Crystal; Symmetry; System; Functional; Lowest optical phonon frequency at Γ (imaginary shown as negative) [cm-1]
CdZnSeTe; Pmm2; +2% biaxial strain in the (001) plane; LDA; 48.27